[MACE-MPA-0 (machine-learned potential)] CaH2O2, sheet, +3% biaxial strain in its plane: lowest optical phonon at the zone centre (negative if imaginary) = 240.7 cm⁻¹
[MACE-MPA-0 (machine-learned potential)] ScInN2 in R-3m, -1% biaxial strain in the (0001) plane: lowest optical phonon at the zone centre (negative if imaginary) = 101.8 cm⁻¹
[PBEsol] Sr2TiSnO6 in Fm-3m, cubic: lowest optical phonon at the zone centre (negative if imaginary) = -138.4 cm⁻¹, mean electronic relative permittivity = 4.932, long-wavelength refractive index (mean over directions) = 2.221, birefringence (extraordinary less ordinary index) = 0.000
[PBE] rock-salt ScS in Fm-3m, +4.5% biaxial strain in the (111) plane: lowest optical phonon at the zone centre (negative if imaginary) = 270.8 cm⁻¹
[LDA] LaAl2 in P6/mmm, hexagonal: lowest optical phonon at the zone centre (negative if imaginary) = 148.0 cm⁻¹
[MACE-MPA-0 (machine-learned potential)] PbCaFeTaO6 in F-43m, cubic: lowest optical phonon at the zone centre (negative if imaginary) = -185.3 cm⁻¹
[PBE] Cd2InP in Cmcm, orthorhombic: lowest optical phonon at the zone centre (negative if imaginary) = 19.87 cm⁻¹
[SevenNet-l3i5 (machine-learned potential)] Pb2NbZrO6 in P4/mmm: lowest optical phonon at the zone centre (negative if imaginary) = -116.8 cm⁻¹